Computed values

PBEsol ΔSCF on r2SCAN+rVV10 geometries gives a surface Mo atom (bonded to 10 Mo, and to 3 C of the adsorbate; 0.1 Å above the adsorbate-free surface's top heavy atom) beside intact adsorbed acetylacetone (enol) on clean Mo(110) (coverage 0.89 per nm²) (remark: its lab check passed, but had no case like this) a core-level Mo 3d5/2 binding energy (from the Fermi level, calibrated to one measured line) of 227.79 eV and a core-level Mo 3d5/2 binding-energy shift (relative to the substrate's own line) of -0.10 eV.